Calculated properties

Formula  Space group  Functional  Result
Li4MnSbO6  C2  r2SCAN+U  electron effective mass for density of states calculations 9.7 m_e; electron effective density of states (Nc) at 300 K 7.6e+20 per cm³; CB1–CB2 separation within the CBM spin channel 1.49 eV; m_h 8.1 m_e; hole DOS mass m_dh 7.6 m_e; N_v at 300 K 5.2e+20 per cm³
Cl4 Ta1  #12  r2SCAN+rVV10  electron effective mass for density of states calculations 2.9 m_e; electron effective density of states (Nc) at 300 K 1.2e+20 per cm³; energy difference between the first and second conduction bands 0.44 eV; hole DOS mass m_dh 30 m_e; N_v at 300 K 4.1e+21 per cm³; valence-band separation E_v1 − E_v2 1.19 eV
O7 Pb2 Y2  #227  DFT (r2SCAN)  electron effective mass for density of states calculations 0.34 m_e; electron effective density of states (Nc) at 300 K 5e+18 per cm³; energy difference between the first and second conduction bands 2.10 eV; m_h 2.2 m_e; hole DOS mass m_dh 5.5 m_e; N_v at 300 K 3.2e+20 per cm³
In1 K1 Se2  #15  r2SCAN+rVV10  electron effective mass for density of states calculations 0.25 m_e; electron effective density of states (Nc) at 300 K 3.1e+18 per cm³; energy difference between the first and second conduction bands 0.55 eV; m_h 2.3 m_e; hole DOS mass m_dh 5.6 m_e; N_v at 300 K 3.3e+20 per cm³
Cd1 Cl6 La1 Na1  #163  r2SCAN+rVV10  electron effective mass for density of states calculations 3.5 m_e; electron effective density of states (Nc) at 300 K 1.6e+20 per cm³; energy difference between the first and second conduction bands 0.00 eV; m_h 6.3 m_e; hole DOS mass m_dh 11 m_e; N_v at 300 K 9.4e+20 per cm³
Cs2 F6 K3 Rb1  #12  DFT (r2SCAN)  electron effective mass for density of states calculations 0.48 m_e; electron effective density of states (Nc) at 300 K 8.4e+18 per cm³; energy difference between the first and second conduction bands 0.55 eV; m_h 13 m_e; hole DOS mass m_dh 21 m_e; N_v at 300 K 2.5e+21 per cm³
Gd1 Np1 O6 Ra2  #225  DFT (r2SCAN)  electron effective mass for density of states calculations 24 m_e; electron effective density of states (Nc) at 300 K 2.9e+21 per cm³; CB1–CB2 separation within the CBM spin channel 0.00 eV; m_h 6.5 m_e; hole DOS mass m_dh 5.8 m_e; N_v at 300 K 3.5e+20 per cm³
F6 Ga1 K1 Mg1  #74  DFT (r2SCAN)  electron effective mass for density of states calculations 0.58 m_e; electron effective density of states (Nc) at 300 K 1.1e+19 per cm³; energy difference between the first and second conduction bands 3.00 eV; m_h 6.6 m_e; hole DOS mass m_dh 10 m_e; N_v at 300 K 8.5e+20 per cm³